DFT results

| compound | symmetry | case | theory | remark | result |
|---|---|---|---|---|---|
| CrHfC2 | R-3m, #166 | - | GGA-PBE | - | Drude plasma energy ħω_p along the c axis 4.651 eV; direction-averaged ρλ 10.17 10⁻¹⁶ Ω m²; (ρλ)_ab 10.08 10⁻¹⁶ Ω m²; ρ0λ along c 10.35 10⁻¹⁶ Ω m² |
| AlCoRuTa | P4mm, #99 | - | GGA-PBEsol | doubtful | Drude plasma energy ħω_p along the c axis 1.970 eV |
| Co2IrAg | P4/mmm, #123 | - | GGA-PBEsol | - | Drude plasma energy ħω_p along the c axis 6.546 eV; direction-averaged ρλ 6.133 10⁻¹⁶ Ω m²; (ρλ)_ab 6.199 10⁻¹⁶ Ω m²; ρ0λ along c 6.005 10⁻¹⁶ Ω m² |
| PdPtFe2 | I4/mmm, #139 | - | GGA-PBEsol | - | Drude plasma energy ħω_p along the c axis 5.916 eV; direction-averaged ρλ 8.237 10⁻¹⁶ Ω m²; (ρλ)_ab 7.518 10⁻¹⁶ Ω m²; ρ0λ along c 10.18 10⁻¹⁶ Ω m² |
| cobalt monosulfide | P4/nmm, #129 | on the lattice of FeS | PBE+D3(BJ) | - | Drude plasma energy ħω_p along the c axis 1.500 eV; direction-averaged ρλ 11.29 10⁻¹⁶ Ω m²; (ρλ)_ab 7.934 10⁻¹⁶ Ω m²; ρ0λ along c 73.19 10⁻¹⁶ Ω m² |
| NiCo2Rh | P3m1, #156 | - | GGA-PBE | - | Drude plasma energy ħω_p along the c axis 4.565 eV; direction-averaged ρλ 6.959 10⁻¹⁶ Ω m²; (ρλ)_ab 6.062 10⁻¹⁶ Ω m²; ρ0λ along c 9.889 10⁻¹⁶ Ω m² |
| CuNi2Co | P3m1, #156 | - | GGA-PBEsol | - | Drude plasma energy ħω_p along the c axis 5.164 eV; direction-averaged ρλ 6.491 10⁻¹⁶ Ω m²; (ρλ)_ab 5.649 10⁻¹⁶ Ω m²; ρ0λ along c 9.243 10⁻¹⁶ Ω m² |
| CoPtFe | P3m1, #156 | - | GGA-PBE | - | Drude plasma energy ħω_p along the c axis 5.039 eV; direction-averaged ρλ 7.317 10⁻¹⁶ Ω m²; (ρλ)_ab 6.114 10⁻¹⁶ Ω m²; ρ0λ along c 12.07 10⁻¹⁶ Ω m² |
| NiCo2Pt | P4/mmm, #123 | - | GGA-PBE | - | Drude plasma energy ħω_p along the c axis 6.544 eV; direction-averaged ρλ 6.444 10⁻¹⁶ Ω m²; (ρλ)_ab 6.633 10⁻¹⁶ Ω m²; ρ0λ along c 6.095 10⁻¹⁶ Ω m² |
| CoAl | R-3m, #166 | - | GGA-PBEsol | - | Drude plasma energy ħω_p along the c axis 6.975 eV; direction-averaged ρλ 7.088 10⁻¹⁶ Ω m²; (ρλ)_ab 8.405 10⁻¹⁶ Ω m²; ρ0λ along c 5.396 10⁻¹⁶ Ω m² |
| AlCo3 | P-6m2 | on the lattice of FeCo3 | GGA-PBE | - | Drude plasma energy ħω_p along the c axis 4.531 eV; direction-averaged ρλ 9.682 10⁻¹⁶ Ω m²; (ρλ)_ab 8.010 10⁻¹⁶ Ω m²; ρ0λ along c 16.62 10⁻¹⁶ Ω m² |
| VSe2 | P-3m1 | - | PBE+D3(BJ) | doubtful | Drude plasma energy ħω_p along the c axis 2.327 eV; ρ0λ along c 31.31 10⁻¹⁶ Ω m² |
| CuTaCo2 | P4/mmm | - | GGA-PBE | doubtful | Drude plasma energy ħω_p along the c axis 2.462 eV |
| Nb2VCN2 | I4mm, #107 | - | GGA-PBE | doubtful | Drude plasma energy ħω_p along the c axis 4.270 eV; ρ0λ along c 11.29 10⁻¹⁶ Ω m² |
| PdPtCo2 | P4/mmm, #123 | - | GGA-PBE | - | Drude plasma energy ħω_p along the c axis 6.036 eV; direction-averaged ρλ 6.695 10⁻¹⁶ Ω m²; (ρλ)_ab 6.326 10⁻¹⁶ Ω m²; ρ0λ along c 7.579 10⁻¹⁶ Ω m² |
| tetrataenite (FeNi) | - | - | PBE+rVV10L | - | Drude plasma energy ħω_p along the c axis 6.226 eV; direction-averaged ρλ 7.150 10⁻¹⁶ Ω m²; (ρλ)_ab 6.795 10⁻¹⁶ Ω m²; ρ0λ along c 7.983 10⁻¹⁶ Ω m² |
| L11 PtCo | - | - | GGA-PBEsol | - | Drude plasma energy ħω_p along the c axis 5.514 eV; direction-averaged ρλ 6.064 10⁻¹⁶ Ω m²; (ρλ)_ab 5.219 10⁻¹⁶ Ω m²; ρ0λ along c 8.965 10⁻¹⁶ Ω m² |
| Hf2Se3Te | P3m1, #156 | on the lattice of Pt2Se3Te | PBE+D3(BJ) | doubtful | Drude plasma energy ħω_p along the c axis 1.413 eV; ρ0λ along c 101.0 10⁻¹⁶ Ω m² |
| CrWN2 | P3m1, #156 | on the lattice of WMoN2 | GGA-PBE | - | Drude plasma energy ħω_p along the c axis 1.363 eV; direction-averaged ρλ 23.51 10⁻¹⁶ Ω m²; (ρλ)_ab 17.28 10⁻¹⁶ Ω m²; ρ0λ along c 84.38 10⁻¹⁶ Ω m² |
| L10 FePt | P4/mmm | at 5 GPa | GGA-PBE | - | Drude plasma energy ħω_p along the c axis 6.054 eV; direction-averaged ρλ 7.696 10⁻¹⁶ Ω m²; (ρλ)_ab 6.820 10⁻¹⁶ Ω m²; ρ0λ along c 10.36 10⁻¹⁶ Ω m² |
| CrC2 | P6/mmm, #191 | on the lattice of CrB2 | GGA-PBEsol | - | Drude plasma energy ħω_p along the c axis 7.147 eV; direction-averaged ρλ 4.850 10⁻¹⁶ Ω m²; (ρλ)_ab 4.814 10⁻¹⁶ Ω m²; ρ0λ along c 4.925 10⁻¹⁶ Ω m² |
| CdI2-type titanium(IV) telluride | - | - | PBE+D3(BJ) | doubtful | Drude plasma energy ħω_p along the c axis 2.287 eV |
| Ni2CoRu | R-3m, #166 | on the lattice of FeCoNi2 | GGA-PBEsol | - | Drude plasma energy ħω_p along the c axis 4.972 eV; direction-averaged ρλ 5.008 10⁻¹⁶ Ω m²; (ρλ)_ab 4.321 10⁻¹⁶ Ω m²; ρ0λ along c 7.340 10⁻¹⁶ Ω m² |
| NiPt | R-3m, #166 | - | GGA-PBEsol | - | Drude plasma energy ħω_p along the c axis 6.012 eV; ρ0λ along c 5.869 10⁻¹⁶ Ω m² |